Simulation summary

When an adlayer of acac on Al-terminated NiAl(100) (1.49 nm² cell, acac: acetylacetonate) is calculated with RPBE//rev-vdW-DF2 (remark: not checked against measurements; at best metastable in rev-vdW-DF2; a forced packing, past saturation), the average formation energy ΔE_form per adsorbed species at 4.7 adsorbates/nm², with gaseous CH4, H2O and H2 as references is 6.19 eV. When the reaction Ni(tmeda)Cl2(g) + SiH4(g) → Ni(s) + tmeda(g) + SiCl2(g) + 2 H2(g) (tmeda: tetramethylethylenediamine) is calculated with RPBE//rev-vdW-DF2 (remark: this method missed its lab check, putting depositions too far uphill), the electronic contribution to the reaction energy is 0.24 eV, the reaction free energy ΔG(T = 200 °C, pi = 1 bar for each gas) is -1.43 eV, the reaction free energy ΔG(T = 300 °C, pi = 1 bar for each gas) is -1.74 eV and the reaction free energy ΔG(T = 400 °C, pi = 1 bar for each gas) is -2.04 eV.